| Compound | Theory | Remark | Energy barrier measured from the isolated adsorbed reactants [eV] |
|---|---|---|---|
| the reaction IrF6* + AlH2* → IrF5* + AlH2F* on Ir(111) | r2SCAN+rVV10//rev-vdW-DF2 | the same calculation in rev-vdW-DF2 missed its lab check; a bond is so stretched that an adsorbate may be little more than its pieces; a lower path, on which other bonds change too, may exist | 0.12 |